Calculations on LuYVMnC3 (space group Cm) (double counting: fixed, bands: r2scan, kelvin: 600) with r²SCAN+DMFT at 600 K with a fixed double counting, paramagnetic yield an Eg (DMFT, paramagnetic) of 0.0 eV, a largest long-lived local moment along one axis in paramagnetic DMFT of 0.81 μB and a highest DMFT-calculated instantaneous local moment along the quantization axis of 2.14 μB.
With HSE06+D3, we obtain for BCNF4 (space group Pnma) a net magnetic moment μ of 0.00 μ_B/atom.
With r2SCAN, we obtain for ZrNiAs2 (space group I-42d) a net magnetic moment μ of 0.00 μ_B/atom.
With r²SCAN+rVV10, we obtain for MgCdAs8 (space group P-1) a shear modulus μ of 27 GPa and a tensile modulus of 70 GPa.
With r2SCAN, we obtain for CsPbBi (space group Pnma) a crystallographic density Dx of 5.97 g/cm3, an E_hull (compound itself excluded from the hull) of 50 meV atom⁻¹ and an E_coh per atom of 2.30 eV atom⁻¹.
Calculations on In3WO6 (space group C2221) with r2SCAN yield a crystallographic density Dx of 7.34 g/cm3, an E_hull (compound itself excluded from the hull) of 49 meV atom⁻¹, an E_coh per atom of 5.04 eV atom⁻¹ and an electronic DOS g(EF) of 0.06 per eV per atom.
Calculations on Ga2SiO3 (space group P21) with r2SCAN yield a formation energy per atom of -2.03 eV atom⁻¹.
Calculations on ZnAl2SiN4 (space group I-4) with r2SCAN yield a net magnetic moment μ of 0.00 μ_B/atom.